{"formula": "tetragonal polymorph of HfO₂ (P42/nmc) with 3.12% of its cation sites taken by Al and 3.12% by V", "case": "relaxed lattice parameters and positions (zero stress), one Hf₃₀AlVO₆₄ SQS, no configurational averaging", "xc": "DFT (LDA)", "remark": "the same calculation in r2SCAN+rVV10 missed its lab check; the tetragonal cell is distorted, and is tetragonal only on average", "energy relative to the polar orthorhombic Pca2_1 phase [meV per formula unit]": 23.5}